Relaxed structures from a DFT study of these cases:
- N on O's site with added H near the interface of amorphous HfO2 on amorphous In2O3
- N on O's site near the interface of amorphous HfO2 on amorphous In2O3

They can include metastable forms and reference structures, such as a clean host or a free molecule. Learned potentials proposed many of the starting structures, and made any amorphous part.

A periodic cell (HHf40In52NO157, charge +1, net moment 1 μB), relaxed in r2SCAN:
251
Lattice="11 0 0 0 11 0 0 0 26.2338" pbc="T T T"
O 10.889 9.496 0.016
Hf 7.728 8.141 0.217
Hf 5.612 5.469 0.335
O 9.534 7.151 0.266
O 5.843 9.463 0.268
O 10.999 4.58 0.421
O 3.918 6.437 0.521
In 9.841 0.24 0.628
O 1.074 0.836 0.575
In 1.824 5.696 0.555
O 7.737 0.883 0.746
O 2.73 3.683 1
O 2.793 9.674 1.117
In 5.737 0.34 1.395
In 0.773 2.915 1.423
In 4.314 8.284 1.393
O 3.789 1.271 1.597
O 6.54 7.166 1.646
O 8.678 9.347 1.668
O 9.918 1.989 1.892
In 10.737 8.325 1.897
In 7.936 2.851 2.046
O 5.591 4.598 2.115
O 1.521 7.237 2.072
In 2.133 0.149 2.452
O 6.105 2.013 2.649
In 4.194 3.065 2.704
O 1.019 4.747 2.913
O 8.244 4.675 3.123
O 0.214 10.177 3.081
O 5.646 10.159 3.232
O 1.381 1.947 3.3
In 7.509 9.165 3.336
O 4.272 7.484 3.376
In 6.48 5.943 3.46
In 10.162 5.334 3.623
O 10.021 7.452 3.736
In 2.371 6.425 3.777
In 10.304 1.405 3.914
O 8.265 1.939 4.08
O 3.503 4.509 4.185
O 7.154 7.572 4.518
O 2.703 10.539 4.492
In 6.352 0.926 4.561
O 4.344 1.991 4.647
In 1.577 3.594 4.674
O 10.43 3.407 4.771
In 4.256 9.03 4.828
In 0.82 9.579 5.047
O 7.912 10.387 4.964
O 2.254 8.022 5.282
In 8.291 3.587 5.437
O 6.402 5.012 5.416
O 1.269 5.576 5.577
In 8.962 7.522 5.646
O 10.733 0.449 5.699
O 9.231 5.491 5.693
In 4.8 3.702 5.816
In 3.214 0.855 6.12
O 5.128 10.685 6.147
O 6.698 2.395 6.19
O 1.842 2.546 6.458
O 10.402 8.861 6.494
O 4.636 7.901 6.615
In 9.02 10.536 6.672
In 10.752 4.912 7.02
In 2.619 6.689 6.977
In 6.027 6.332 7.12
O 7.599 7.883 7.205
O 4.183 5.18 7.257
O 9.642 3.077 7.433
In 0.333 1.56 7.536
O 4.225 2.315 7.462
O 1.904 10.854 7.57
In 6.028 1.349 7.835
In 5.762 9.322 7.827
O 1.556 4.991 8.147
O 7.435 10.761 8.085
O 10.126 6.471 8.321
O 10.158 0.055 8.41
In 2.955 3.569 8.519
O 7.286 5.162 8.594
In 0.37 9.181 8.571
O 1.807 7.647 8.656
O 4.738 10.926 8.975
In 8.288 7.138 9.086
O 5.901 7.644 9.094
In 8.673 3.465 9.321
O 1.515 2.12 9.37
In 2.68 0.29 9.548
O 6.621 2.406 9.559
O 9.552 8.824 9.723
In 0.685 5.996 9.75
O 10.423 4.313 10.001
H 3.2 7.488 10.022
In 8.669 10.792 10.006
In 6.005 4.514 10.148
O 4.022 4.141 10.191
O 1.338 9.946 10.376
O 9.299 1.798 10.626
In 5.614 0.839 10.799
O 6.697 10.027 10.851
O 3.474 7.494 10.965
In 0.341 2.819 11.096
In 5.758 8.044 11.127
O 7.857 7.264 11.194
O 3.631 0.999 11.305
O 7.76 4.282 11.308
O 1.639 4.787 11.519
O 0.396 7.15 11.454
O 5.62 5.952 11.715
In 9.604 8.244 11.85
In 1.849 8.647 11.886
In 3.617 5.315 11.982
O 8.995 10.286 12.09
In 8.278 2.615 12.417
O 6.676 1.273 12.498
O 1.046 1.66 12.768
In 7.566 5.819 12.811
O 10.212 3.659 12.851
In 3.11 2.12 12.971
In 0.167 5.503 12.97
O 4.455 3.637 13.119
O 5.688 8.778 13.134
In 7.104 10.331 13.199
O 0.123 8.978 13.331
O 9.405 6.743 13.423
N 3.09 8.898 13.543
In 10.226 10.821 13.667
O 9.237 1.609 14.021
O 3.865 6.023 14.094
O 7.235 3.671 14.201
O 1.521 4.04 14.247
O 3.711 0.992 14.596
Hf 0.158 2.647 14.567
O 6.418 6.239 14.554
Hf 4.663 7.928 14.744
O 8.773 9.392 14.655
Hf 5.333 4.321 14.833
O 0.716 6.452 14.778
In 2.297 10.423 14.781
O 6.892 0.375 15.144
O 0.536 0.542 15.143
Hf 10.447 8.011 15.177
Hf 2.373 5.513 15.528
Hf 7.942 2.246 15.613
O 9.703 3.628 15.656
O 1.221 8.845 15.703
O 6.286 8.517 15.829
O 3.571 3.875 15.928
O 3.876 9.751 16.133
Hf 4.931 0.601 16.219
O 5.904 2.628 16.235
O 9.162 6.51 16.234
O 3.391 7.171 16.309
Hf 7.158 6.865 16.514
Hf 8.064 10.079 16.511
O 9.15 0.835 16.563
O 0.927 2.457 16.581
O 5.732 5.353 16.72
O 10.021 9.304 16.887
Hf 9.402 4.726 17.288
Hf 0.109 0.806 17.411
O 1.734 5.068 17.385
Hf 2.333 8.563 17.355
O 8.052 3.223 17.484
O 6.279 10.758 17.513
O 3.664 1.185 17.635
Hf 2.576 3.135 17.666
O 7.822 8.369 17.794
O 1.497 10.42 17.891
Hf 6.26 3.986 18.025
O 0.698 7.501 18.098
O 7.667 5.615 18.268
O 4.41 3.462 18.554
O 10.615 4.47 18.789
Hf 9.981 8.626 18.846
O 8.514 10.381 18.811
O 10.083 1.588 19.034
O 1.499 1.693 18.951
Hf 6.592 9.68 19.149
O 3.178 9.058 19.192
Hf 2.931 0.163 19.384
Hf 1.222 5.85 19.359
O 5.838 7.844 19.362
O 2.14 3.908 19.642
O 3.16 6.283 19.573
O 9.065 7.218 19.907
O 4.971 10.712 19.927
Hf 0.244 2.951 20.142
O 6.142 4.474 20.095
Hf 7.155 6.412 20.229
O 10.524 9.933 20.264
Hf 8.958 0.606 20.429
Hf 4.102 3.679 20.531
Hf 4.035 7.689 20.509
O 7.216 1.803 20.593
O 0.5 7.457 20.614
O 3.684 1.711 20.777
O 7.211 10.245 21.061
O 0.299 4.931 21.181
O 1.946 10.763 21.215
O 9.593 2.495 21.347
O 8.445 5.139 21.288
Hf 5.637 0.783 21.544
O 5.49 6.671 21.507
Hf 0.867 9.11 21.739
Hf 7.463 3.494 21.835
Hf 9.914 6.54 21.839
O 1.104 2.481 21.994
O 3.209 4.727 21.986
O 7.814 7.594 22.001
O 2.792 8.077 22.041
O 5.384 2.855 22.156
O 9.337 0.132 22.38
O 10.027 8.532 22.64
O 4.268 10.935 22.737
Hf 2.483 1.073 22.83
Hf 8.066 9.564 22.892
Hf 1.332 4.455 23.021
O 6.471 4.793 23.193
O 0.677 6.477 23.191
Hf 10.243 1.794 23.292
Hf 6.49 6.814 23.382
O 6.798 0.331 23.517
O 8.221 2.787 23.522
Hf 4.454 4.402 23.621
O 6.175 8.844 23.638
O 0.824 0.605 23.826
O 3.008 2.826 23.82
O 1.172 9.047 23.825
O 9.242 6.283 23.897
O 10.769 3.665 24.007
O 4.568 6.442 23.959
Hf 2.638 7.316 24.005
O 2.508 5.232 24.514
Hf 5.042 10.309 24.539
Hf 10.488 7.876 24.686
O 8.599 9.017 24.804
O 3.151 0.433 24.872
O 3.542 8.914 24.921
O 9.37 1.129 25.026
Hf 7.443 1.777 25.106
In 9.416 4.755 25.336
O 6.906 6.561 25.414
O 5.001 3.878 25.509
O 5.499 1.125 25.59
O 1.293 7.374 25.606
Hf 1.796 10.093 25.564
In 3.558 2.244 25.882
O 7.842 3.616 26.202

A periodic cell (HHf40In52NO157, charge +1, net moment 1 μB), relaxed in r2SCAN:
251
Lattice="11 0 0 0 11 0 0 0 26.2338" pbc="T T T"
O 10.888 9.497 0.007
Hf 7.724 8.144 0.218
Hf 5.571 5.502 0.324
O 9.532 7.156 0.268
O 5.845 9.478 0.253
O 10.993 4.582 0.405
O 3.883 6.472 0.516
In 9.842 0.239 0.642
O 1.066 0.843 0.567
In 1.804 5.707 0.59
O 7.737 0.877 0.749
O 2.723 3.693 0.989
O 2.795 9.692 1.112
In 5.731 0.354 1.388
In 0.765 2.917 1.407
In 4.317 8.306 1.416
O 3.784 1.287 1.589
O 6.491 7.197 1.634
O 8.666 9.345 1.669
O 9.906 2 1.893
In 10.725 8.336 1.898
In 7.928 2.875 2.041
O 5.574 4.619 2.098
O 1.516 7.265 2.079
In 2.124 0.164 2.449
O 6.1 2.028 2.64
In 4.189 3.081 2.696
O 1.008 4.768 2.891
O 8.242 4.731 3.032
O 0.193 10.202 3.055
O 5.612 10.173 3.219
O 1.37 1.967 3.286
In 7.478 9.194 3.331
In 6.48 5.951 3.449
O 4.256 7.503 3.394
In 10.143 5.349 3.599
O 10.043 7.472 3.748
In 2.358 6.452 3.787
In 10.288 1.447 3.918
O 8.247 2.006 4.094
O 3.501 4.521 4.171
O 7.158 7.583 4.491
O 2.667 10.569 4.498
In 6.329 0.959 4.568
O 4.339 2.004 4.649
In 1.578 3.615 4.653
O 10.432 3.438 4.784
In 4.219 9.054 4.843
O 7.875 10.441 4.94
In 0.775 9.589 5.021
O 2.227 8.057 5.276
O 6.397 5.015 5.413
In 8.275 3.598 5.496
O 9.209 5.5 5.648
O 1.283 5.598 5.561
In 8.948 7.529 5.648
O 10.705 0.476 5.692
In 4.784 3.717 5.819
In 3.189 0.874 6.131
O 6.682 2.391 6.225
O 5.081 10.685 6.162
O 1.828 2.567 6.439
O 10.353 8.905 6.47
O 4.598 7.909 6.631
In 8.976 10.564 6.658
In 10.752 4.934 6.962
In 2.611 6.74 6.989
In 6.004 6.34 7.139
O 4.159 5.196 7.247
O 7.564 7.896 7.173
O 9.636 3.12 7.448
In 0.317 1.599 7.525
O 4.201 2.334 7.471
O 1.873 10.905 7.609
In 5.711 9.338 7.849
In 5.997 1.376 7.889
O 1.533 5.013 8.135
O 7.393 10.767 8.085
O 10.028 6.43 8.271
O 10.106 0.117 8.392
In 2.955 3.62 8.532
O 7.256 5.149 8.607
O 1.654 7.703 8.559
In 0.356 9.299 8.554
O 4.704 10.951 9.027
In 8.24 7.177 9.079
O 5.941 7.659 9.092
In 8.699 3.532 9.346
O 1.493 2.17 9.364
In 2.657 0.351 9.598
O 6.619 2.38 9.621
In 0.641 6.088 9.665
O 9.541 8.854 9.684
In 8.617 10.817 9.984
O 10.41 4.413 10.092
O 4.026 4.149 10.201
In 6.013 4.475 10.184
O 1.317 9.992 10.417
O 9.325 1.823 10.625
In 5.576 0.833 10.879
O 6.671 10.02 10.897
In 0.357 2.869 11.086
O 3.569 7.394 11.121
In 5.659 8.007 11.133
O 7.861 7.31 11.191
O 7.801 4.274 11.32
O 3.591 1.105 11.362
O 0.422 7.157 11.419
O 1.655 4.711 11.578
O 5.692 5.902 11.751
In 9.637 8.264 11.803
In 1.996 8.57 11.765
In 3.619 5.417 11.935
O 9.043 10.304 12.047
In 8.294 2.604 12.427
O 6.712 1.248 12.533
O 0.961 1.568 12.739
In 7.591 5.854 12.779
O 10.236 3.639 12.897
In 0.132 5.507 12.869
In 3.048 2.223 13.05
O 4.439 3.72 13.148
O 5.758 8.757 13.183
In 7.208 10.305 13.209
O 0.133 8.994 13.318
In 10.522 10.977 13.3
O 9.428 6.763 13.387
N 3.09 8.973 13.525
O 9.255 1.542 14.011
O 7.238 3.634 14.211
O 1.622 3.851 14.242
O 3.844 6.103 14.207
O 3.688 1.016 14.621
Hf 0.114 2.606 14.608
O 6.481 6.2 14.568
O 0.692 6.359 14.711
Hf 4.682 8.002 14.69
O 8.701 9.271 14.667
Hf 5.359 4.327 14.833
In 2.285 10.414 14.806
O 6.896 0.362 15.15
O 0.52 0.499 15.136
Hf 10.441 8.025 15.096
Hf 2.32 5.397 15.452
Hf 7.935 2.222 15.601
O 9.704 3.615 15.658
O 1.314 8.685 15.68
O 6.222 8.481 15.903
O 3.597 3.861 15.95
O 3.869 9.698 16.121
Hf 4.933 0.595 16.21
O 5.904 2.621 16.241
O 9.205 6.503 16.225
Hf 7.188 6.859 16.486
Hf 8.096 10.074 16.471
O 9.148 0.843 16.576
O 0.906 2.426 16.605
O 3.494 7.045 16.562
O 5.692 5.396 16.76
O 10.086 9.349 16.847
H 4.083 6.523 17.134
Hf 9.415 4.728 17.287
O 1.714 5.048 17.343
Hf 0.082 0.772 17.408
Hf 2.273 8.587 17.423
O 8.05 3.229 17.467
O 6.287 10.745 17.496
O 3.668 1.163 17.636
Hf 2.577 3.11 17.671
O 7.883 8.37 17.77
O 1.512 10.409 17.882
Hf 6.264 3.985 18.022
O 0.686 7.503 18.138
O 7.679 5.616 18.248
O 4.417 3.444 18.555
O 10.62 4.462 18.796
Hf 9.938 8.628 18.804
O 8.525 10.379 18.804
O 10.091 1.576 19.036
O 1.512 1.673 18.966
Hf 6.601 9.678 19.128
O 3.186 9.065 19.228
O 5.852 7.835 19.344
Hf 2.952 0.167 19.409
Hf 1.221 5.834 19.372
O 3.171 6.299 19.519
O 2.151 3.905 19.629
O 9.087 7.2 19.898
O 4.994 10.716 19.922
Hf 0.255 2.934 20.145
O 6.155 4.465 20.082
Hf 7.173 6.405 20.223
O 10.534 9.896 20.24
Hf 8.966 0.595 20.43
Hf 4.12 3.658 20.534
Hf 4.049 7.67 20.52
O 7.23 1.792 20.589
O 0.54 7.407 20.657
O 3.687 1.698 20.785
O 7.226 10.233 21.048
O 0.313 4.906 21.184
O 1.947 10.749 21.222
O 9.604 2.481 21.347
O 8.457 5.127 21.279
O 5.508 6.659 21.503
Hf 5.661 0.766 21.555
Hf 0.872 9.089 21.734
Hf 7.479 3.481 21.832
Hf 9.926 6.524 21.843
O 1.114 2.463 21.994
O 3.225 4.725 21.969
O 7.825 7.585 21.986
O 5.399 2.842 22.146
O 2.808 8.049 22.051
O 9.355 0.113 22.372
O 10.035 8.518 22.636
O 4.274 10.922 22.73
Hf 2.493 1.06 22.833
Hf 8.073 9.551 22.884
Hf 1.342 4.439 23.026
O 6.484 4.781 23.185
O 0.66 6.447 23.217
Hf 10.252 1.776 23.296
Hf 6.525 6.798 23.389
O 6.803 0.317 23.497
O 8.232 2.767 23.514
Hf 4.464 4.402 23.616
O 6.181 8.829 23.628
O 0.835 0.591 23.835
O 3.015 2.825 23.809
O 1.177 9.03 23.822
O 9.213 6.277 23.89
O 10.775 3.649 24.004
O 4.596 6.435 23.974
Hf 2.649 7.307 24.022
O 2.529 5.226 24.498
Hf 5.049 10.297 24.538
Hf 10.49 7.866 24.689
O 8.595 9.004 24.796
O 3.16 0.434 24.869
O 3.543 8.915 24.918
O 9.376 1.105 25.023
Hf 7.453 1.769 25.109
In 9.412 4.745 25.321
O 6.915 6.549 25.423
O 5 3.887 25.508
O 5.506 1.128 25.574
O 1.291 7.363 25.608
Hf 1.794 10.099 25.557
In 3.561 2.251 25.876
O 7.859 3.587 26.18

A periodic cell (HHf40In52NO157), relaxed in r2SCAN:
251
Lattice="11 0 0 0 11 0 0 0 26.2338" pbc="T T T"
O 10.877 9.494 0.018
Hf 7.716 8.144 0.211
Hf 5.605 5.469 0.332
O 9.523 7.141 0.254
O 5.837 9.465 0.265
O 10.997 4.582 0.422
O 3.912 6.437 0.523
In 9.836 0.241 0.618
O 1.07 0.829 0.576
In 1.821 5.701 0.551
O 7.733 0.878 0.743
O 2.728 3.68 0.995
O 2.794 9.669 1.117
In 5.736 0.337 1.397
In 0.774 2.913 1.424
In 4.317 8.281 1.404
O 3.788 1.268 1.6
O 6.526 7.169 1.646
O 8.67 9.332 1.673
O 9.915 1.983 1.887
In 10.73 8.317 1.897
In 7.936 2.853 2.044
O 5.59 4.592 2.11
O 1.518 7.234 2.074
In 2.132 0.141 2.453
O 6.108 2.009 2.647
In 4.197 3.058 2.706
O 1.034 4.742 2.908
O 8.27 4.702 3.037
O 0.212 10.17 3.079
O 5.643 10.153 3.235
O 1.386 1.941 3.293
In 7.498 9.149 3.341
O 4.265 7.483 3.38
In 6.515 5.913 3.453
In 10.168 5.313 3.619
O 10.032 7.434 3.732
In 2.371 6.417 3.781
In 10.302 1.392 3.905
O 8.261 1.956 4.085
O 3.516 4.488 4.187
O 7.166 7.546 4.512
O 2.703 10.535 4.496
In 6.359 0.922 4.568
O 4.367 1.967 4.655
O 10.436 3.387 4.742
In 1.581 3.588 4.673
In 4.252 9.017 4.843
In 0.819 9.569 5.047
O 7.903 10.391 4.96
O 2.26 8.018 5.276
O 6.442 4.96 5.408
In 8.324 3.545 5.508
O 1.281 5.566 5.574
In 8.979 7.491 5.644
O 10.723 0.441 5.691
O 9.256 5.461 5.687
In 4.821 3.674 5.823
In 3.221 0.84 6.13
O 6.72 2.338 6.233
O 5.123 10.65 6.177
O 1.857 2.535 6.444
O 10.391 8.86 6.47
O 4.644 7.863 6.621
In 9.007 10.507 6.673
In 2.65 6.691 6.986
In 10.777 4.93 7.05
In 6.055 6.289 7.133
O 4.207 5.153 7.236
O 7.614 7.854 7.183
O 9.658 3.069 7.403
In 0.347 1.553 7.518
O 4.232 2.285 7.473
O 1.904 10.858 7.581
In 6.016 1.299 7.876
In 5.74 9.266 7.862
O 1.601 5.002 8.144
O 7.428 10.698 8.137
O 10.133 6.482 8.314
O 10.15 0.064 8.387
In 2.976 3.562 8.532
O 7.304 5.087 8.572
O 1.741 7.673 8.566
In 0.383 9.213 8.577
O 4.729 10.871 9.019
In 8.296 7.118 9.087
O 5.988 7.576 9.088
O 1.511 2.123 9.348
In 8.716 3.44 9.304
In 2.662 0.291 9.58
O 6.643 2.301 9.604
In 0.757 6.057 9.734
O 9.562 8.833 9.701
O 10.472 4.342 9.914
In 8.675 10.781 9.988
O 4.055 4.129 10.178
In 6.045 4.411 10.152
O 1.355 9.93 10.421
O 9.363 1.768 10.609
In 5.573 0.731 10.864
O 6.586 9.88 11.032
In 0.371 2.893 11.065
O 3.617 7.328 11.145
In 5.697 7.876 11.143
O 7.862 4.184 11.23
O 7.953 7.213 11.185
O 3.604 1.123 11.288
O 1.668 4.718 11.515
O 0.521 7.169 11.463
O 5.777 5.791 11.762
In 9.705 8.235 11.816
In 3.667 5.37 11.941
In 2.112 8.594 11.866
O 9.042 10.285 12.042
In 8.298 2.538 12.391
O 6.721 1.186 12.486
O 0.972 1.619 12.723
In 7.763 5.695 12.734
O 10.216 3.69 12.839
In 3.066 2.171 13.004
In 0.258 5.514 12.965
O 4.404 3.691 13.131
In 7.22 10.272 13.224
In 10.527 0.015 13.286
O 6.02 8.42 13.291
O 0.117 9.038 13.333
O 9.512 6.744 13.394
N 3.271 9.15 13.48
H 6.572 7.74 13.742
O 9.259 1.564 13.997
O 7.206 3.575 14.113
O 1.537 4.003 14.243
O 3.974 6.083 14.206
O 6.76 6.129 14.537
Hf 0.109 2.676 14.6
O 3.64 1.077 14.65
O 8.646 9.265 14.689
In 2.244 10.424 14.73
Hf 5.363 4.382 14.786
O 0.772 6.494 14.759
Hf 4.372 8.115 14.838
O 6.859 0.384 15.126
O 0.513 0.579 15.116
Hf 10.433 8.069 15.128
Hf 2.39 5.522 15.54
Hf 7.908 2.258 15.581
O 9.659 3.67 15.626
O 1.164 8.892 15.747
O 3.574 3.892 15.938
O 6.112 8.467 15.872
Hf 4.879 0.652 16.214
O 5.885 2.659 16.219
O 3.778 9.804 16.196
O 9.223 6.571 16.276
Hf 7.144 6.896 16.444
O 3.266 7.211 16.374
Hf 8.049 10.123 16.479
O 9.102 0.89 16.568
O 0.863 2.483 16.601
O 5.698 5.41 16.667
O 10.02 9.452 16.892
Hf 9.385 4.775 17.275
Hf 0.052 0.795 17.386
O 8.015 3.277 17.445
O 1.696 5.083 17.38
Hf 2.225 8.604 17.412
O 6.242 10.775 17.484
O 3.64 1.223 17.655
Hf 2.545 3.155 17.657
O 7.826 8.418 17.758
O 1.453 10.455 17.947
Hf 6.221 4.037 17.978
O 0.621 7.53 18.148
O 7.63 5.657 18.232
O 4.381 3.505 18.547
O 10.578 4.486 18.797
Hf 9.888 8.663 18.796
O 8.461 10.424 18.819
O 10.062 1.585 19.036
O 1.477 1.723 18.957
Hf 6.553 9.714 19.124
O 3.142 9.085 19.232
Hf 2.898 0.197 19.391
Hf 1.184 5.863 19.374
O 5.826 7.872 19.367
O 2.114 3.931 19.645
O 3.128 6.303 19.573
O 9.055 7.217 19.894
O 4.949 10.757 19.911
Hf 0.221 2.96 20.133
O 6.132 4.489 20.07
Hf 7.14 6.426 20.203
O 10.473 9.911 20.259
Hf 8.933 0.618 20.432
Hf 4.081 3.703 20.522
Hf 4.017 7.699 20.508
O 7.196 1.814 20.598
O 0.513 7.43 20.676
O 3.654 1.738 20.786
O 7.173 10.257 21.063
O 0.271 4.931 21.195
O 1.908 10.785 21.222
O 9.571 2.507 21.344
O 8.419 5.156 21.285
Hf 5.613 0.8 21.536
O 5.479 6.67 21.5
Hf 0.839 9.119 21.73
Hf 7.444 3.507 21.827
Hf 9.893 6.55 21.837
O 1.077 2.49 22.001
O 3.186 4.74 21.989
O 7.799 7.613 21.99
O 5.366 2.876 22.145
O 2.787 8.087 22.05
O 9.32 0.139 22.382
O 10.011 8.54 22.645
O 4.252 10.945 22.734
Hf 2.46 1.081 22.832
Hf 8.045 9.572 22.884
Hf 1.308 4.461 23.026
O 6.459 4.795 23.2
O 0.644 6.471 23.226
Hf 10.226 1.806 23.287
Hf 6.487 6.814 23.369
O 6.782 0.333 23.524
O 8.198 2.781 23.51
Hf 4.439 4.409 23.617
O 6.162 8.844 23.64
O 0.805 0.617 23.834
O 2.995 2.832 23.823
O 1.158 9.053 23.82
O 9.205 6.292 23.891
O 10.744 3.674 24.015
O 4.56 6.448 23.955
Hf 2.63 7.323 24.001
O 2.497 5.239 24.518
Hf 5.032 10.314 24.533
Hf 10.478 7.878 24.68
O 8.586 9.024 24.803
O 3.138 0.433 24.873
O 3.534 8.917 24.916
O 9.359 1.139 25.024
Hf 7.433 1.783 25.103
In 9.405 4.779 25.349
O 6.891 6.565 25.412
O 4.992 3.881 25.504
O 5.489 1.128 25.594
O 1.292 7.394 25.611
Hf 1.789 10.085 25.565
In 3.552 2.243 25.881
O 7.833 3.618 26.194

A periodic cell (HHf40In52NO157), relaxed in r2SCAN:
251
Lattice="11 0 0 0 11 0 0 0 26.2338" pbc="T T T"
O 10.883 9.503 0.024
Hf 7.714 8.162 0.22
Hf 5.617 5.474 0.34
O 9.521 7.155 0.265
O 5.84 9.478 0.266
O 10.994 4.59 0.428
O 3.922 6.447 0.519
In 9.829 0.245 0.626
O 1.071 0.832 0.577
In 1.823 5.707 0.562
O 7.726 0.891 0.746
O 2.723 3.691 0.995
O 2.806 9.673 1.128
In 5.727 0.348 1.4
In 0.769 2.92 1.429
In 4.332 8.284 1.417
O 3.778 1.278 1.599
O 6.528 7.184 1.651
O 8.676 9.356 1.668
O 9.913 1.988 1.886
In 10.732 8.326 1.909
In 7.934 2.863 2.052
O 5.582 4.604 2.116
O 1.52 7.239 2.079
In 2.133 0.145 2.463
O 6.101 2.02 2.643
In 4.189 3.067 2.707
O 1.028 4.741 2.902
O 8.255 4.709 3.053
O 0.218 10.167 3.087
O 5.641 10.147 3.215
O 1.377 1.942 3.293
In 7.505 9.156 3.336
O 4.276 7.471 3.386
In 6.493 5.931 3.462
In 10.164 5.316 3.612
O 10.002 7.432 3.717
In 2.371 6.418 3.782
In 10.295 1.392 3.907
O 8.259 1.959 4.072
O 3.505 4.5 4.185
O 7.147 7.566 4.516
O 2.711 10.526 4.483
In 6.35 0.92 4.55
O 4.347 1.978 4.637
O 10.431 3.392 4.743
In 1.577 3.586 4.673
In 4.262 9.013 4.846
O 7.918 10.404 4.937
In 0.833 9.578 5.068
O 2.266 8.014 5.275
O 6.424 4.977 5.403
In 8.309 3.556 5.487
O 1.264 5.568 5.559
In 8.963 7.491 5.636
O 10.716 0.431 5.684
O 9.244 5.465 5.676
In 4.808 3.681 5.815
In 3.22 0.835 6.114
O 5.136 10.662 6.133
O 6.699 2.361 6.187
O 1.84 2.509 6.431
O 10.384 8.842 6.464
O 4.646 7.874 6.628
In 9.005 10.501 6.667
In 10.764 4.897 7.021
In 2.643 6.671 6.976
In 6.04 6.289 7.13
O 4.2 5.154 7.239
O 7.607 7.847 7.187
O 4.229 2.285 7.448
O 9.642 3.047 7.389
In 0.336 1.524 7.515
O 1.89 10.81 7.525
In 6.02 1.287 7.806
In 5.761 9.259 7.871
O 1.595 4.944 8.106
O 7.421 10.7 8.081
O 10.104 6.405 8.335
O 10.138 0.04 8.393
In 2.967 3.518 8.545
O 7.308 5.079 8.546
O 1.703 7.617 8.544
In 0.363 9.178 8.554
O 4.711 10.869 8.933
In 8.272 7.083 9.081
O 5.974 7.561 9.102
O 1.524 2.048 9.331
In 8.732 3.409 9.308
In 2.665 0.212 9.535
O 6.661 2.307 9.529
In 0.752 5.974 9.704
O 9.538 8.818 9.681
O 10.514 4.226 9.933
In 8.628 10.742 10.02
In 6.061 4.408 10.115
O 4.085 4.046 10.175
O 1.356 9.86 10.367
O 9.331 1.708 10.614
In 5.591 0.782 10.751
O 6.636 9.952 10.826
In 0.385 2.736 11.078
O 3.625 1.032 11.238
O 7.858 4.177 11.229
O 7.942 7.198 11.18
O 3.585 7.309 11.16
In 5.677 7.907 11.154
O 1.718 4.638 11.446
O 0.472 7.077 11.423
O 5.755 5.791 11.711
In 9.69 8.213 11.743
In 3.676 5.334 11.911
In 2.039 8.545 11.858
O 8.912 10.2 12.161
In 8.297 2.511 12.383
O 6.642 1.22 12.456
In 7.653 5.725 12.73
O 1.098 1.652 12.79
O 10.23 3.602 12.815
In 3.151 2.117 12.937
In 0.306 5.383 12.854
O 4.429 3.675 13.13
O 5.926 8.527 13.181
In 7 10.28 13.156
O 0.086 8.922 13.252
O 9.509 6.622 13.351
N 3.128 9.061 13.525
In 10.161 10.707 13.757
O 9.257 1.56 14.014
O 7.211 3.535 14.085
O 4.033 6.04 14.176
O 1.505 4.04 14.267
O 3.712 1.038 14.612
Hf 0.155 2.614 14.561
O 6.779 6.028 14.605
O 0.923 6.503 14.562
Hf 4.48 8.061 14.656
In 2.235 10.447 14.692
Hf 5.391 4.348 14.795
Hf 10.37 7.698 14.893
O 8.915 9.274 14.917
O 6.923 0.344 15.136
O 0.509 0.522 15.165
Hf 2.442 5.51 15.508
Hf 7.924 2.276 15.573
O 9.684 3.652 15.615
O 0.901 8.886 15.838
O 3.583 3.877 15.936
O 6.09 8.446 15.892
Hf 4.895 0.643 16.211
O 5.897 2.656 16.218
O 9.254 6.518 16.222
O 3.741 9.827 16.184
O 3.25 7.255 16.274
Hf 7.129 6.909 16.444
H 0.195 9.396 16.431
O 9.132 0.979 16.592
O 0.918 2.473 16.575
Hf 8.133 10.197 16.605
O 5.668 5.427 16.706
Hf 9.391 4.738 17.262
O 10.199 9.851 17.252
O 8.009 3.286 17.449
O 1.711 5.118 17.358
Hf 2.373 8.641 17.399
Hf 0.084 0.826 17.486
O 6.247 10.749 17.488
Hf 2.553 3.17 17.644
O 3.681 1.258 17.657
O 7.99 8.431 17.718
O 1.597 10.498 17.906
Hf 6.223 4.057 17.991
O 7.652 5.673 18.234
O 0.689 7.59 18.158
O 4.384 3.528 18.556
O 10.595 4.507 18.786
Hf 10.016 8.672 18.93
O 8.395 10.482 18.893
O 1.481 1.734 18.983
O 10.056 1.632 19.085
O 3.234 9.085 19.203
Hf 6.54 9.735 19.162
Hf 1.196 5.893 19.342
O 5.863 7.87 19.348
Hf 2.936 0.225 19.388
O 2.116 3.958 19.634
O 3.139 6.321 19.574
O 9.045 7.243 19.935
O 4.967 10.803 19.925
O 6.141 4.507 20.081
Hf 0.227 3.002 20.154
Hf 7.157 6.434 20.204
O 10.487 9.995 20.335
Hf 8.916 0.666 20.473
Hf 4.082 3.727 20.525
Hf 4.037 7.699 20.523
O 7.192 1.851 20.63
O 0.467 7.523 20.631
O 3.658 1.768 20.803
O 7.142 10.28 21.115
O 0.284 4.986 21.182
O 1.947 10.787 21.217
O 8.43 5.181 21.311
O 9.571 2.557 21.377
O 5.494 6.689 21.499
Hf 5.619 0.831 21.572
Hf 0.861 9.156 21.777
Hf 7.447 3.54 21.856
Hf 9.892 6.586 21.855
O 1.089 2.53 22.002
O 3.191 4.77 21.99
O 7.805 7.64 22.019
O 2.786 8.102 22.043
O 5.364 2.908 22.169
O 9.289 0.186 22.42
O 10.015 8.578 22.672
O 4.252 10.962 22.746
Hf 2.464 1.107 22.83
Hf 8.043 9.598 22.91
Hf 1.313 4.496 23.022
O 6.461 4.826 23.215
O 0.667 6.518 23.199
Hf 10.225 1.842 23.308
Hf 6.482 6.842 23.382
O 8.196 2.818 23.54
O 6.774 0.366 23.552
Hf 4.439 4.429 23.621
O 6.161 8.869 23.659
O 0.798 0.632 23.8
O 2.998 2.852 23.826
O 1.175 9.074 23.845
O 9.231 6.316 23.907
O 4.554 6.473 23.944
O 10.751 3.715 24.015
Hf 2.631 7.34 24.013
O 2.496 5.258 24.519
Hf 5.028 10.335 24.55
Hf 10.479 7.904 24.7
O 8.589 9.055 24.827
O 3.127 0.452 24.874
O 3.539 8.933 24.927
O 9.365 1.183 25.048
Hf 7.426 1.806 25.122
In 9.4 4.8 25.364
O 6.895 6.582 25.415
O 4.991 3.898 25.506
O 5.478 1.151 25.608
O 1.288 7.393 25.617
Hf 1.8 10.1 25.594
In 3.549 2.26 25.884
O 7.817 3.651 26.212
